Computed values

C11b WSi₂, neutral N interstitial defect (Nᵢ), silicon-rich, 27 atoms/cell | PBE (remark: doubtful: it includes the strain energy of another functional's geometry) | formation energy: 3.11 eV
AlBNP (P-6m2), neutral B vacancy, under +1.5% of biaxial strain in the (0001) plane (on the ordered crystal's own axes), 48-atom cell, from the pure elements | MACE-MPA-0 (machine-learned potential) (remark: doubtful: it includes the strain energy of another functional's geometry) | formation energy: 1.06 eV